DFT results

GGA-PBEsol gives CaLaZn in I4mm a density of states within about 0.2 eV of the Fermi energy of 0.817 states/eV per atom and an avg. Fermi velocity v_F of 2.912 10⁵ m/s.
r2SCAN+rVV10 gives Cu_Co in melilite-type Ba2CoSi2O7 (site fraction 1/4) a total spin moment m_s of the cell of 10 μ_B and a maximum local spin moment of 2.577 μ_B.
HISS predicts that the (100) surface of Sr2PtZn in P21/m (5.8 Å film) has a density of states within about 0.2 eV of the Fermi energy of 0.497 states/eV per atom.
LDA predicts that intermetallic MoWCo3Pt4 in Cm has a density of states within about 0.4 eV of the Fermi energy of 0.986 states/eV per atom, a spin polarisation near the Fermi level of -29.92 % and a maximum local spin moment of 0.957 μ_B.
MEAM (force field) gives Mn3Co5 in Pmm2 a shear modulus (VRH average) of 60.35 GPa, a modulus of elasticity (Hill average) of 162.3 GPa, a largest normal-mode wavenumber at the simulation cell's Brillouin-zone center of 256.9 cm⁻¹, a Poisson's ratio (Voigt–Reuss–Hill average) of 0.345, a polycrystalline longitudinal sound velocity of 5.528 km s⁻¹ and a v_t (polycrystal) of 2.689 km s⁻¹.
HSE predicts that the (010) surface of NiSiSe in Pca21 (11.4 Å film) has a calculated bandgap of 0.56 eV.
r²SCAN gives Sb_Ni in rock-salt NiO (site fraction 1/16) (remark: not the ground state) an a of 4.245 Å, a mean distance between the dopant and its 6 nearest neighbours of 2.230 Å and a ΔV_atom/V_atom of 4.093 %.
HSE gives the (001) surface of PtNi2 in I41/amd (11.0 Å film) (remark: doubtful: it includes the strain energy of another functional's geometry) a γ_surf of 1.46 J/m^2.
SCAN+rVV10 gives the (11-20) surface of CoNi2InSb in P-6m2 (8.2 Å film) a density of states within about 0.2 eV of the Fermi energy of 0.560 states/eV per atom, a spin polarisation near the Fermi level of -8.68 % and a maximum local spin moment of 1.666 μ_B.
TM gives ordered PtSe1.6Te0.4 in P-3m1 a density of states within about 0.4 eV of the Fermi energy of 0.303 states/eV per atom.
HSE predicts that Zn_Hg in stannite Cu2HgSnTe4 (site fraction 1/4) has a calculated largest energy gap near the Fermi level of 0.351 eV and a calculated ε(lowest unoccupied) − ε(highest occupied) of 0.351 eV.
r2SCAN+D4 predicts that a sheet of AgNCO in P21/m (1 layer) has an electron affinity of 4.12 eV.